Simulation summary

Within r2SCAN+rVV10, against HSE06's band edges, Cl_S in SnTi₅Ag₁₂S₁₈ (space group No. 143) is found to have a dopant donor ionisation energy from the conduction-band edge of 0.46 eV and a depth of the deepest CTL from the closest band edge of 0.46 eV.
F_O in diantimony trioxide (Sb₂O₃) (space group No. 14) was studied in r2SCAN+rVV10, against HSE06's band edges, where its dopant donor ionisation energy from the conduction-band edge equals 1.06 eV, its energy of the defect's acceptor level (E_VBM = 0) equals 2.88 eV and its depth of the deepest CTL from the closest band edge equals 1.06 eV.
Within a hydrogen-like model (on r2SCAN's band mass), Cl_S in In₂SeS₂ (space group No. 70) (remark: a hydrogen-like estimate) is found to have a dopant donor ionisation energy from the conduction-band edge of 0.01 eV and a depth of the deepest CTL from the closest band edge of 0.01 eV.
Within r2SCAN+rVV10, against HSE06's band edges, Cl_S in TaTiAg₃S₆ (space group No. 143) is found to have a dopant donor ionisation energy from the conduction-band edge of 0.24 eV and a depth of the deepest CTL from the closest band edge of 0.24 eV.
Within r2SCAN, against HSE06's band edges, Cl_S in PbLi₂S₂ (space group No. 164) (remark: with a trapped carrier that spread in a larger cell) is found to have a dopant donor ionisation energy from the conduction-band edge of 0.52 eV, an energy of the defect's acceptor level (E_VBM = 0) of 2.07 eV and a depth of the deepest CTL from the closest band edge of 0.52 eV.
Within a hydrogen-like model (on r2SCAN's band mass), P_Si in Ru₄GeSi₅ (space group No. 29) (remark: a hydrogen-like estimate) is found to have a dopant donor ionisation energy from the conduction-band edge of 0.00 eV and a depth of the deepest CTL from the closest band edge of 0.00 eV.